Within r²SCAN on r²SCAN+rVV10 geometries, a surface Co atom (bonded to 9 Co, and to Cl of the adsorbate; 0.1 Å above the adsorbate-free surface's top heavy atom; one of 6 alike) beside intact adsorbed TiCl4 on bare Co(0001) (coverage 1.19 per nm²) is found to have a Bader charge of Co (ground state) of 0.12 e, a Bader charge of Co (with the core hole, counting its charge) of -0.01 e, a local spin moment of Co (ground state) of 1.84 μB, a local spin moment of Co (with the core hole) of 0.49 μB and a range of the initial-state Co 2p3/2 shifts over the like atoms (highest less lowest) of 0.07 eV.